Computed values

Aurivillius-phase SrBi2Ta2O9 (Cmc2_1), Cu incorporated on the Bi sublattice, under the most favourable growth conditions for the dopant, Δμ_Cu = -0.47 eV and Δμ_Bi = -1.73 eV relative to the elemental phases by r2SCAN with HSE06 band edges (remark: not checked against measurements) → defect formation energy with E_F halfway between the VBM and CBM 1.21 eV
gas-phase dissociative ionization e⁻ + LaEt3 → LaEt2⁺ + C2H5 + 2 e⁻ by ωB97M-V//ωB97X-D3(BJ) (remark: not checked against measurements) → reaction threshold energy from thermochemistry at 0 K 7.35 eV
gaseous Se(OH)(OEt), name: ethoxo(hydroxo)selenium by binary-encounter-Bethe (BEB) theory on G0W0 levels//ωB97X-D3(BJ) (remark: not checked against measurements) → electron energy at the ionization cross section maximum 76 eV
C on Si's site with added H near the interface of nitrided SiO2 on the polar faces of 4H-SiC, 0.7 Å deep on the 4H-SiC side of interface 1, nitrided SiO2/Si-face 4H-SiC(0001) by r²SCAN (remark: one site in one model; the passivant doesn't stay bonded at the defect; not checked against measurements) → energy gained by moving H from an interstitial site 4.9 Å into 4H-SiC to the bound site, E_F at the valence-band edge of 4H-SiC 2.83 eV, binding energy (positive if bound) relative to interstitial H 4.9 Å into the 4H-SiC, Fermi level at mid-gap of 4H-SiC 3.09 eV
elementary step SiH2I2* → SiHI2* + H* over Ni/Si-terminated NiSi(111) with 7.8 Ni adatoms per nm², 1.16 nm² of surface per periodic cell by RPBE//rev-vdW-DF2 (remark: the path may rise further; only an estimate, as no saddle converged; further bonds break past the saddle; the top lies below the separated reactants or products) → E_TS relative to the gas-phase reactant -2.42 eV
Re (P6_3/mmc), substitutional Y impurity by optB86b-vdW on r2SCAN geometries (remark: not checked against measurements; may not be converged with the cell's size) → heat of solution of Y from bulk yttrium 2.65 eV
a-In–Ga–Zn–O with cation ratio In:Ga:Zn = 2:1:3, O atom (bonded to 3 In and 1 Ga; 3.06 Å from the defect) at interstitial H (charge +1; as a hydroxyl; nearest metals Ga at 2.4 Å, Zn at 2.6 Å, Zn at 2.7 Å, In at 2.7 Å and Ga at 3.0 Å) by r²SCAN (remark: not checked against measurements; a learned potential made the glass; without the cell's charged background, about 0.2 eV higher per unit of positive charge; with the core hole its sign may differ) → O 1s BE shift (initial state only) vs. mean O BE of the defect-free film 0.03 eV, initial-state ΔBE(O 1s) vs. the same atom without the defect 0.16 eV
zinc blende GaAs (F-43m), diffusion of interstitial N, path: the lowest for long-range travel, charge -1 by GGA-PBEsol (remark: the same calculation in r2SCAN missed its lab check) → migration volume ΔV_m = ∂E_m/∂P 5.2 Å^3, rate of change of the diffusion barrier with equibiaxial tensile strain in the (001) plane, lowest value over orientations -45 meV/%, highest slope of migration energy vs. tensile biaxial strain in the (001) plane among hop orientations 16 meV/%, lowest (signed) strain coefficient of the migration energy among orientations, under uniaxial tension along [110] -33 meV/%, upper limit over orientations of the slope of hopping barrier versus tensile strain, uniaxial loading along [110] 48 meV/%
zinc-blende GaP (F-43m), Ga on P's site, in its lowest form at each charge by DD-r2SCAN (remark: not checked against measurements) → relaxation volume for q = -1, E_F at the VBM 7.8 Å^3, relaxation volume (charge state -1, electron reservoir at the CBM) 10.7 Å^3, slope of defect formation energy vs. (001) biaxial tensile strain, charge state -1, Fermi level at VBM -51 meV/%, minimum ∂E_form/∂ε over orientations, uniaxial tension along [110] with lateral relaxation, charge state -1, Fermi level at E_v -47 meV/%, upper limit over orientations of the formation energy vs. tensile strain slope, uniaxial stress along [110], charge -1, Fermi energy at the valence band edge -3 meV/%
zinc-blende ZnS (F-43m), Cr on Zn's site, net spin 3 μB at charge +1 and 4 μB at charge 0 by HISS + one-dimensional multiphonon theory with HSE06 coupling (remark: such values missed their lab check badly, and real capture can be far faster) → direct NMP hole capture cross section, 300 K, charge state 0 2.7e-15 cm²
clean (100) surface of MgO, reaction H2 → H* + H* (dissociative adsorption), cell cross-section 1.41 nm² parallel to the surface by r2SCAN+rVV10 → zero-point energy correction to the adsorption energy before reaction 0.08 eV
TiSi2 (Cmcm), complex formed by a Si-site vacancy and a N interstitial defect, vacancy on the 4c Si site whose nearest neighbor is Si at 2.51 Å, in a hole beside the vacant site by RPBE + defect scattering theory (remark: not checked against measurements) → direction-averaged residual resistivity per atomic percent in the dilute limit 72.6 μΩ cm per at.%
self-standing CeO2(110) film of 8 cationic layers derived from the bulk Fm-3m fluorite structure, bare slab subjected to a biaxial strain of +2% by r2SCAN+rVV10 (remark: not checked against measurements) → mean bond length in cation plane 1 from each surface, averaged over both sides 2.282 angstrom, mean bond length in cation plane 2 from each surface, averaged over both sides 2.366 angstrom, mean bond length in cation plane 3 from each surface, averaged over both sides 2.363 angstrom, mean bond length in cation plane 4 from each surface, averaged over both sides 2.366 angstrom
alpha-Ge, Fe interstitial defect, at the measured lattice, charge +1, spin 3/2, about C3v symmetry, nucleus: Ge with 4 Ge at 2.44 to 2.45 Å, 4.73 Å from the atom with the most spin, mean of 3 alike by HSE06 → net unpaired spin inside the atomic Voronoi polyhedron 0.004 electrons, s contribution to the site's PAW-sphere spin magnetisation 0.001 electrons, spin-up minus spin-down p occupation in the atom's PAW sphere 0.002 electrons
tetragonal SrTiO3(001) with TiO2 termination, initially bare, after uptake of 2.5 HCl/nm², removal of one surface atom as H2O(g), simulation cell with a 1.21 nm² cross-section parallel to the surface by HSE06//r2SCAN+rVV10 (remark: not checked against measurements; an upper bound) → energy required for removal at the least strongly held site found, any ligands being taken from the surface 1.30 eV
model 2 of an amorphous SiO2 film on amorphous InGaZnO4, In atom (bonded to 1 N at 2.07 Å and 4 O at 2.12 to 2.21 Å; bonded to the added N; 1.2 Å into the amorphous InGaZnO4 from the interface) at an O vacancy with 2 N in place of 2 O beside it (charge 0; 2.6 Å into the amorphous InGaZnO4 from the interface) in a stack by PBEsol ΔSCF on HSE06 geometries (remark: atoms' shifts narrowly missed their lab check; one small model of the interface; includes a wider rearrangement of the stack; atoms move off their sites) → In 3d BE shift (reference: mean peak position inside the amorphous InGaZnO4, defect absent) -0.12 eV, initial-state (IS) core-level shift ΔE_IS of In 3d, with the mean binding energy inside the defect-free amorphous InGaZnO4 taken as zero -0.19 eV, core-hole relaxation contribution to the In 3d chemical shift vs. the defect-free a-InGaZnO4 interior average 0.07 eV